Crystal & Symmetry & Functional & Result \\
\hline
K3LuBr6 & P21/c & r2SCAN+rVV10 & net magnetic moment μ 0.00 Bohr magnetons per atom \\
KBeVO4 & I-4 & r2SCAN & density ρ 2.59 g/cc; ΔE vs. competing phases -8 meV/atom; cohesion energy 5.63 eV atom⁻¹ \\